Computed values

rVV10 gives InSbSeTe2 in #12 a minimum first-shell distance around Se of 2.866 Å and a longest center-to-vertex distance in the Se coordination polyhedron of 3.282 Å.
BLYP gives KLi2P in #160 (remark: doubtful) a hole effective mass (harmonic mean over directions) of 0.621 mₑ.
CAM-B3LYP predicts that CdHg2Zn2Se5 in I-4m2 (+2% biaxial strain in the (001) plane, other dimensions held) has a calculated energy band gap of 3.10 eV.
PBEsol predicts that FePt2Ni in P4/mmm (+1% biaxial strain in the (001) plane) has a density of states N(E) averaged over approximately EF ± 0.2 eV of 0.879 states/eV per atom, an average Fermi velocity of 3.251 10⁵ m/s, a near-EF spin polarization of -55.66 %, a highest spin moment of any atom of 3.181 μB, an energy difference ΔE with respect to the unstrained lattice of 2.632 meV atom⁻¹ and a mean in-plane normal stress in the tension-positive convention of 3.075 GPa.
BEEF-vdW gives Rh2ZnIn in #123 (keeping the Rh2ZnAl lattice) (remark: without LO-TO splitting) a highest phonon wavenumber at q = 0 (without LO–TO splitting) of 253 cm^-1.
PBEsol gives BaCdH2O2At2 in #8 a K0 of 21 GPa.
r2SCAN predicts that brownmillerite Sr2In2O5 in Ima2 (-0.8% uniaxial strain along [100]) (remark: without LO-TO splitting) has a highest phonon wavenumber at q = 0 (without LO–TO splitting) of 682 cm^-1.
r2SCAN gives Ca10CuAg in I4/mmm a volume of 36.1 A^3/atom.